Crystal & Case & Method & Remark & Result \\
\hline
beryllium-doped GaAlAs$_2$ (P-4m2) with [Be_Al] = 1.4×10²¹ cm⁻³ (12.5% of that sublattice) & neutral dopants arranged periodically in an ordered alloy, fixed undoped r2SCAN cell, without spin-orbit interaction & LAK on r2SCAN geometries & not checked against measurements & VBM energy of the doped crystal relative to the pristine VBM, after alignment at the host cores 0.141 eV; spectral weight retained by the valence band edge 99 %; VBM weight on Be 1.4 %; CBM shift upon doping, with host-core alignment 0.070 eV; band-unfolding weight of the CBM state 100 %; percentage contribution of beryllium to the conduction band minimum (CBM) 0.6 % \\
γ-InSe (R3m) doped with Si on 6.25% of the In sites (1.1×10²¹ cm⁻³) & 3D bulk layered phase, charge-neutral ordered dopants, site bonded to 3 Se and 1 In, upper half of its layer along z, undoped r2SCAN+rVV10 cell, 3m dopant site, no spin-orbit & TASK on r2SCAN+rVV10 geometries & not checked against measurements; another form is close in energy, and other methods may prefer it; its carriers are neither clearly free nor bound & VBM energy of the doped crystal relative to the pristine VBM, after alignment at the host cores -0.098 eV; spectral weight retained by the valence band edge 96 %; VBM weight on Si 0.8 % \\
2H-WS2 (P63/mmc) with Cl on 6.25% of the S sites (2.3×10²¹ cm⁻³) & bulk layered crystal, periodic array of neutral dopants, at the undoped r2SCAN+rVV10 lattice, site symmetry 3m, no spin-orbit coupling & r2SCAN on r2SCAN+rVV10 geometries & not checked against measurements; another form is close in energy, and other methods may prefer it & VBM energy of the doped crystal relative to the pristine VBM, after alignment at the host cores -0.071 eV; spectral weight retained by the valence band edge 97 %; VBM weight on Cl 0.5 %; CBM shift upon doping, with host-core alignment -0.217 eV; band-unfolding weight of the CBM state 82 %; percentage contribution of chlorine to the conduction band minimum (CBM) 4.3 % \\
InGaZnO4 (R3m) with Hf on 4% of the In sites (4.9×10²⁰ cm⁻³) & crystal with Ga and Zn in separate layers, periodic array of neutral dopants, at the undoped r2SCAN lattice, site symmetry 3m, no spin-orbit coupling & LAK on r2SCAN geometries & not checked against measurements; another form is close in energy, and other methods may prefer it & VBM energy of the doped crystal relative to the pristine VBM, after alignment at the host cores 0.000 eV; spectral weight retained by the valence band edge 99 %; VBM weight on Hf 0.0 %; CBM shift upon doping, with host-core alignment 0.018 eV; band-unfolding weight of the CBM state 100 %; percentage contribution of hafnium to the conduction band minimum (CBM) 0.4 % \\
2H-MoS$_2$:Te (P63/mmc, [Te] = 3.7×10²⁰ cm⁻³, 1% of S sites) & periodically doped bulk layered solid, neutral dopants, cell held at the pristine r2SCAN+rVV10 size and shape, no spin-orbit interaction & r2SCAN on r2SCAN+rVV10 geometries & not checked against measurements & VBM energy of the doped crystal relative to the pristine VBM, after alignment at the host cores 0.003 eV; spectral weight retained by the valence band edge 100 %; VBM weight on Te 0.3 %; CBM shift upon doping, with host-core alignment -0.015 eV; band-unfolding weight of the CBM state 98 %; percentage contribution of tellurium to the conduction band minimum (CBM) 0.8 % \\
Sb-doped InP (F-43m, 6.25% of P sites substituted, 1.2×10²¹ cm⁻³) & regular array of uncharged dopant atoms, r2SCAN+rVV10-optimized cell of the undoped host, spin-orbit effects omitted & LAK on r2SCAN geometries & not checked against measurements & VBM energy of the doped crystal relative to the pristine VBM, after alignment at the host cores 0.139 eV; spectral weight retained by the valence band edge 91 %; VBM weight on Sb 14 %; CBM shift upon doping, with host-core alignment 0.057 eV; band-unfolding weight of the CBM state 92 %; percentage contribution of antimony to the conduction band minimum (CBM) 1.6 % \\
F-43m GaSb host with carbon incorporated at 1.56% of the gallium lattice positions (2.7×10²⁰ cm⁻³) & regular array of uncharged dopant atoms, r2SCAN+rVV10-optimized cell of the undoped host, spin-orbit effects omitted & LAK on r2SCAN geometries & not checked against measurements & VBM energy of the doped crystal relative to the pristine VBM, after alignment at the host cores -0.016 eV; spectral weight retained by the valence band edge 98 %; VBM weight on C 0.3 % \\
S-doped AlN (P63mc, 2.78% of N sites substituted, 1.3×10²¹ cm⁻³) & neutral dopants in periodic images, cell of undoped host at r2SCAN, C$_s$, no SOC & LAK on r2SCAN geometries & not checked against measurements & VBM energy of the doped crystal relative to the pristine VBM, after alignment at the host cores -0.038 eV; spectral weight retained by the valence band edge 98 %; VBM weight on S 2.6 %; VBM spin splitting (minority − majority) 0.013 eV; CBM shift upon doping, with host-core alignment 0.024 eV; band-unfolding weight of the CBM state 77 % \\
F-43m ZnTe host with lithium incorporated at 1.56% of the zinc lattice positions (2.8×10²⁰ cm⁻³) & regular array of uncharged dopant atoms, r2SCAN+rVV10-optimized cell of the undoped host, spin-orbit effects omitted & r2SCAN & not checked against measurements & VBM energy of the doped crystal relative to the pristine VBM, after alignment at the host cores 0.030 eV; spectral weight retained by the valence band edge 98 %; VBM weight on Li 0.2 %; CBM shift upon doping, with host-core alignment 0.035 eV; band-unfolding weight of the CBM state 97 %; percentage contribution of lithium to the conduction band minimum (CBM) 0.0 % \\
GaSb (F-43m) with N on 3.12% of the Sb sites (5.5×10²⁰ cm⁻³) & periodic array of neutral dopants, at the undoped r2SCAN+rVV10 lattice, no spin-orbit coupling & TASK on r2SCAN geometries & not checked against measurements & VBM energy of the doped crystal relative to the pristine VBM, after alignment at the host cores -0.055 eV; spectral weight retained by the valence band edge 91 %; VBM weight on N 1.1 % \\
Zn$_2$SnO$_4$ (P$_{4122}$):Mo_Sn 25%, 3.1×10²¹ cm⁻³ & periodic charge-neutral doping, pristine r2SCAN lattice constants, SOC not included & HSE06 on r2SCAN geometries & not checked against measurements & VBM energy of the doped crystal relative to the pristine VBM, after alignment at the host cores -0.010 eV; spectral weight retained by the valence band edge 94 %; VBM weight on Mo 0.5 %; VBM spin splitting (minority − majority) 0.034 eV; CBM shift upon doping, with host-core alignment 0.298 eV; band-unfolding weight of the CBM state 89 % \\
substitutional Ge_(1−x)Ti_x (Fd-3m, x = 3.12%, [Ti] = 1.4×10²¹ cm⁻³) & neutral dopants in a periodic supercell, undoped r2SCAN lattice parameters, without SOC, CBM taken at L & LAK on r2SCAN geometries & not checked against measurements & VBM energy of the doped crystal relative to the pristine VBM, after alignment at the host cores -0.277 eV; spectral weight retained by the valence band edge 79 %; VBM weight on Ti 16 %; CBM shift upon doping, with host-core alignment 0.090 eV; band-unfolding weight of the CBM state 74 %; percentage contribution of titanium to the conduction band minimum (CBM) 3.5 % \\
Zn2SnO4 (P4122) with Ti on 3.12% of the Zn sites (7.7×10²⁰ cm⁻³) & periodic array of neutral dopants, site beside 6 O, at the undoped r2SCAN lattice, no spin-orbit coupling & LAK on r2SCAN geometries & not checked against measurements & VBM energy of the doped crystal relative to the pristine VBM, after alignment at the host cores -0.023 eV; spectral weight retained by the valence band edge 90 %; VBM weight on Ti 0.0 %; VBM spin splitting (minority − majority) 0.000 eV; CBM shift upon doping, with host-core alignment -0.005 eV; band-unfolding weight of the CBM state 98 % \\
2H-MoSe$_2$:S (P63/mmc, [S] = 3.2×10²⁰ cm⁻³, 1% of Se sites) & periodically doped bulk layered solid, neutral dopants, cell held at the pristine r2SCAN+rVV10 size and shape, no spin-orbit interaction & LAK on r2SCAN+rVV10 geometries & not checked against measurements & VBM energy of the doped crystal relative to the pristine VBM, after alignment at the host cores 0.004 eV; spectral weight retained by the valence band edge 100 %; VBM weight on S 0.3 %; CBM shift upon doping, with host-core alignment 0.004 eV; band-unfolding weight of the CBM state 100 %; percentage contribution of sulfur to the conduction band minimum (CBM) 0.2 % \\
substitutionally Re-doped HfS$_2$ (P-3m1, 11.1% of Hf sites, 1.7×10²¹ cm⁻³) & periodically doped bulk layered solid, neutral dopants, cell held at the pristine r2SCAN+rVV10 size and shape, no spin-orbit interaction & r2SCAN on r2SCAN+rVV10 geometries & not checked against measurements & VBM energy of the doped crystal relative to the pristine VBM, after alignment at the host cores 0.001 eV; spectral weight retained by the valence band edge 97 %; VBM weight on Re 0.7 %; VBM spin splitting (minority − majority) 0.035 eV; CBM shift upon doping, with host-core alignment -0.024 eV; band-unfolding weight of the CBM state 73 % \\
F-43m 3C-SiC with 1.56% B occupancy of the Si site (7.6×10²⁰ cm⁻³) & periodic charge-neutral doping, pristine r2SCAN lattice constants, SOC not included & TASK on r2SCAN geometries & not checked against measurements & VBM energy of the doped crystal relative to the pristine VBM, after alignment at the host cores 0.104 eV; spectral weight retained by the valence band edge 94 %; VBM weight on B 1.1 %; CBM shift upon doping, with host-core alignment 0.067 eV; band-unfolding weight of the CBM state 100 %; percentage contribution of boron to the conduction band minimum (CBM) 0.2 % \\
SrTiO$_3$ in the cubic Pm-3m structure with 6.25% of the Sr atoms replaced by La (1.0×10²¹ cm⁻³) & periodic charge-neutral doping, pristine r2SCAN lattice constants, SOC not included & r2SCAN & not checked against measurements; forms that distort the whole host were lower & VBM energy of the doped crystal relative to the pristine VBM, after alignment at the host cores -0.058 eV; spectral weight retained by the valence band edge 99 %; VBM weight on La 0.3 %; CBM shift upon doping, with host-core alignment 0.058 eV; band-unfolding weight of the CBM state 100 %; percentage contribution of lanthanum to the conduction band minimum (CBM) 0.2 % \\
rutile GeO2 (P42/mnm) with Nb on 4.17% of the Ge sites (1.5×10²¹ cm⁻³) & periodic array of neutral dopants, at the undoped r2SCAN lattice, no spin-orbit coupling & HSE06 on r2SCAN geometries & not checked against measurements & VBM energy of the doped crystal relative to the pristine VBM, after alignment at the host cores -0.013 eV; spectral weight retained by the valence band edge 99 %; VBM weight on Nb 0.1 %; VBM spin splitting (minority − majority) -0.003 eV; CBM shift upon doping, with host-core alignment 0.211 eV; band-unfolding weight of the CBM state 93 % \\
GaAlAs$_2$ (space group P-4m2) in which Mg replaces 6.25% of the Al atoms (6.8×10²⁰ cm⁻³) & neutral dopants arranged periodically in an ordered alloy, fixed undoped r2SCAN cell, without spin-orbit interaction & LAK on r2SCAN geometries & not checked against measurements & VBM energy of the doped crystal relative to the pristine VBM, after alignment at the host cores 0.072 eV; spectral weight retained by the valence band edge 97 %; VBM weight on Mg 0.6 %; CBM shift upon doping, with host-core alignment 0.038 eV; band-unfolding weight of the CBM state 98 %; percentage contribution of magnesium to the conduction band minimum (CBM) 0.1 % \\
Mg-doped AlSb (F-43m, 6.25% of Al sites substituted, 1.1×10²¹ cm⁻³) & regular array of uncharged dopant atoms, r2SCAN+rVV10-optimized cell of the undoped host, spin-orbit effects omitted & HSE06 on r2SCAN geometries & not checked against measurements & VBM energy of the doped crystal relative to the pristine VBM, after alignment at the host cores 0.106 eV; spectral weight retained by the valence band edge 96 %; VBM weight on Mg 0.7 %; CBM shift upon doping, with host-core alignment 0.070 eV; band-unfolding weight of the CBM state 98 %; percentage contribution of magnesium to the conduction band minimum (CBM) 0.8 % \\
β-Ga$_2$O$_3$:Se (C2/m) with [Se] = 1.6×10²¹ cm⁻³ (4.17% of the Ga sites) & neutral impurity under periodic boundary conditions, site surrounded by 4 O, site-symmetry group m (C$_s$), cell held at the undoped r2SCAN lattice, without spin-orbit coupling & HSE06 on r2SCAN geometries & not checked against measurements; another form is close in energy, and other methods may prefer it & VBM energy of the doped crystal relative to the pristine VBM, after alignment at the host cores 0.008 eV; spectral weight retained by the valence band edge 90 %; VBM weight on Se 0.2 %; VBM spin splitting (minority − majority) 0.019 eV; CBM shift upon doping, with host-core alignment 0.267 eV; band-unfolding weight of the CBM state 85 % \\
Si$_3$Ge (space group P-4m2) in which N replaces 0.521% of the Si atoms (1.9×10²⁰ cm⁻³) & ordered alloy, neutral dopant array, 4 Si nearest neighbours, unrelaxed cell (undoped r2SCAN lattice), site symmetry m, SOC off & LAK on r2SCAN geometries & not checked against measurements & VBM energy of the doped crystal relative to the pristine VBM, after alignment at the host cores 0.000 eV; spectral weight retained by the valence band edge 91 %; VBM weight on N 0.5 %; VBM spin splitting (minority − majority) -0.013 eV; CBM shift upon doping, with host-core alignment 0.005 eV; band-unfolding weight of the CBM state 99 % \\
tellurium-doped GaAlAs$_2$ (P-4m2) with [Te_As] = 1.4×10²¹ cm⁻³ (6.25% of that sublattice) & neutral dopants arranged periodically in an ordered alloy, fixed undoped r2SCAN cell, without spin-orbit interaction & LAK on r2SCAN geometries & not checked against measurements & VBM energy of the doped crystal relative to the pristine VBM, after alignment at the host cores -0.092 eV; spectral weight retained by the valence band edge 99 %; VBM weight on Te 5.8 %; CBM shift upon doping, with host-core alignment -0.073 eV; band-unfolding weight of the CBM state 99 %; percentage contribution of tellurium to the conduction band minimum (CBM) 3.3 % \\
Mo-substituted α-Ga$_2$O$_3$ (R-3c) ([Mo] = 2.6×10²¹ cm⁻³, 6.25% of Ga sites) & periodic charge-neutral doping, pristine r2SCAN lattice constants, SOC not included & TASK on r2SCAN geometries & not checked against measurements & VBM energy of the doped crystal relative to the pristine VBM, after alignment at the host cores -0.083 eV; spectral weight retained by the valence band edge 94 %; VBM weight on Mo 0.3 %; VBM spin splitting (minority − majority) 0.020 eV; CBM shift upon doping, with host-core alignment 0.197 eV; band-unfolding weight of the CBM state 94 % \\